Computed values

Within PET-OMat-S (machine-learned potential), ZrCrN in P4/nmm is found to have a wavenumber of the lowest-lying optical phonon at the Brillouin zone centre (negative if imaginary) of 119.0 1/cm.
SiSTe in R-3m was studied in HSE06+D3(BJ), where its wavenumber of the lowest-lying optical phonon at the Brillouin zone centre (negative if imaginary) equals 30.63 1/cm.
Within HSE06+D3(BJ), YZnSbS in R-3m is found to have a wavenumber of the lowest-lying optical phonon at the Brillouin zone centre (negative if imaginary) of 41.52 1/cm.
TaNi6Sn in P4/mmm was studied in PBEsol, where its wavenumber of the lowest-lying optical phonon at the Brillouin zone centre (negative if imaginary) equals 116.2 1/cm.
Within GFN1-xTB (tight binding), 1T-TiS2 in P-3m1 (+1.12% shear strain between [11-20] and [1-100]) is found to have a wavenumber of the lowest-lying optical phonon at the Brillouin zone centre (negative if imaginary) of 221.5 1/cm.
Within PET-OMAD-S (machine-learned potential), LuSc2InN4 in I4/mmm is found to have a wavenumber of the lowest-lying optical phonon at the Brillouin zone centre (negative if imaginary) of 150.1 1/cm, a direction-averaged lattice contribution to the thermal conductivity at 300 K of 11.02 W/(m K), a lattice thermal conductivity κ⊥ (normal to c) at 300 K of 11.44 W/(m K), a κL,c(300 K) of 10.16 W/(m K) and a directionally averaged lattice thermal conductivity at 300 K without isotope scattering of 11.02 W/(m K).
Mg2CoZn2In in C2/m was studied in PBEsol, where its wavenumber of the lowest-lying optical phonon at the Brillouin zone centre (negative if imaginary) equals 47.34 1/cm.
Within HSE06, SrCdBiF in P4/nmm (+1% strain applied along the [110] axis) is found to have a wavenumber of the lowest-lying optical phonon at the Brillouin zone centre (negative if imaginary) of 46.77 1/cm.